Computed values

With HISS, we obtain for self-trapped holes (a peroxide at charge +2) in amorphous InGaZnO4 of low density (5.53 g/cm³) (on atoms within a few Å of an O site at the top of the valence band, originally bonded to Ga at 1.84 Å, Zn at 1.87 Å, Zn at 1.91 Å) (remark: a learned potential made the glass; not checked against measurements, and a related check on crystals missed; one site in one model) a (2+/0) defect level below the bottom of the conduction band of 2.23 eV and a (2+/0) defect level above the top of the valence band of 1.33 eV.